Computed values

compound	case	theory	remark	segregation energy at the most stable site, relative to a substitutional site in bulk RuAl (negative = favorable segregation) [eV]
substitutional Ta on the Ru site at the Σ3 (112)[1-10] symmetric tilt grain boundary of CsCl-type RuAl	one impurity atom per 0.87 nm²	PBEsol	not checked against measurements	-0.74